Calculated properties

| compound | symmetry | case | theory | density of states within about 0.4 eV of the Fermi level [states/eV per atom] |
|---|---|---|---|---|
| AuCu2InSn4 | P-3m1 | Pd substituting for Cu, 1 in 8 | MS-B86bl | 0.416 |